First-principles data

Formula & Space group & Theory & Remark & Energy of mixing from CaI2 and CaCl2 in the R-3m structure [meV/atom] \\
\hline
CaICl & C2/m & LDA & doubtful: it includes the strain energy of another functional's geometry & 8.013 \\